Simulation summary

compound, symmetry, case, observed, method, remark, computed band gap [eV]
VCrIr₃Co₃, P6̄m2, -, -, PBEsol+DMFT, -, 0.00
HfPtPdCu, I4̄m2, -, -, LDA, -, 0.00
W5Mo4, I4/mmm, at 10 GPa, -, r2SCAN+SOC, -, 0.00
AcRhH6, R-3m, -1% biaxial strain in the (0001) plane, -, HSE06, -, 3.15
InGaAl₂P₂Sb₂, P2, -, -, GLLB-SC, -, 0.87
SnO, Pmn21, +2.4% shear strain between [100] and [001], unstrained SnO (P4/nmm): band gap = 0.7 eV, r2SCAN+rVV10, -, 1.66
W2Cu3Zn, P4/mmm, -, -, HSE06, -, 0.00
HfZr₂C₃, P3m1, +0.8% (0001) biaxial strain, -, mTASK, -, 1.06
HfWMo₂Te₈, C2, -, -, HISS+SOC, -, 0.00
Li₃Hf₂ZrSe₆, P3̄1m, -, -, SCAN+rVV10, -, 0.00
MgCu₄Sn, F4̄3m, -, -, HISS+SOC, -, 0.00
aluminum orthoniobate, P2/c, +1% (100) biaxial strain, -, mTASK, -, 4.36
MgZnSe₂, R3m, -, -, r2SCAN, -, 2.23
BaAgIn₂, R3m, -, -, HSE06, -, 0.00
In₄AlBi₄Sb, P1, -, -, r2SCAN+D3(BJ)-ATM, -, 0.00
Hf₄CuZn, P4/mmm, -, -, HSE06, -, 0.00
thortveitite-type scandium pyrosilicate, -, -, -, HSE06, -, 6.41
Mg₂Cd₃S₃Te₂, R3m, +1.6% strain applied along the [112̄0] axis, -, PBEsol, doubtful: the gap is so narrow that the bands may be crossed or inverted, 0.10
Ti₃V₃Mo₂WCo₃, Imm2, -, -, HSE06, -, 0.00
Sc2Ti2O7, C2/m, -, -, HSE06, -, 5.39
AlPS4, I222, -, -, RS-DDH, -, 4.20
MgZnO₂, P4̄m2, 1.5 GPa, Mg0.5Zn0.5O (alloy): band gap = 4.5 eV (film), SCAN, -, 2.49
L12 Ni₃Ge, -, -, -, r2SCAN, -, 0.00
CaS, P63/mmc, +0.5% uniaxial strain along [11-20], unstrained CaS (Fm-3m): band gap = 4.41 eV, LDA, -, 2.36